Calculations on GaN(10-10), with one OH on each top Ga and one H on each top N, after replacing 1.0 OH per nm² by F (0.99 nm² cell) with r2SCAN+rVV10 (remark: from a provisional projection) yield a mean F-Ga ICOHP (added F bonded to 1 Ga) of -6.71 eV and a mean F-Ga bond order ICOBI (added F bonded to 1 Ga) of 0.61.